Calculations on W2MoSi6 (tungsten molybdenum silicide) [C222, #21] (at a pressure of 10 GPa) with PBEsol yield a distance from W to its farthest first-shell neighbor of 2.627 Å and a volume change of -3.907 %.

With r2SCAN+D3(BJ), we obtain for W5S6Se4 [Cm, #8] ((001)-plane biaxial strain: -2.4%) a distance from W to its farthest first-shell neighbor of 2.544 Å and a relative change in the (001) interplanar spacing of 1.809 %.

Calculations on WMo3Ru12 intermetallic [Pmm2, #25] (-2% uniaxial deformation along [001]) with PBEsol yield a distance from W to its farthest first-shell neighbor of 2.740 Å and an avg. transverse strain ε_T of 0.567 %.

With PBE, we obtain for W4Mo intermetallic [Fmmm, #69] ((100)-plane biaxial strain: -0.5%) a distance from W to its farthest first-shell neighbor of 2.757 Å and a relative change in the (100) interplanar spacing of 0.425 %.

With PBEsol, we obtain for Ti2WMoSi4 (titanium tungsten molybdenum silicide) [Pmm2, #25] ((001)-plane biaxial strain: +3%) a distance from W to its farthest first-shell neighbor of 3.141 Å and a relative change in the (001) interplanar spacing of -2.889 %.

With PBEsol, we obtain for NbWAsP3 [Cm] (at 8 GPa) a distance from W to its farthest first-shell neighbor of 2.653 Å and a volume change of -4.121 %.

Calculations on WReSe4 (tungsten rhenium selenide) [P21/m, #11] (at a pressure of 6 GPa) with PBE+D3(BJ) yield a distance from W to its farthest first-shell neighbor of 2.772 Å and a volume change of -8.309 %.

With PBEsol, we obtain for W3Ni2Al4 [C222] (at 7.5 GPa) a distance from W to its farthest first-shell neighbor of 3.082 Å and a volume change of -3.568 %.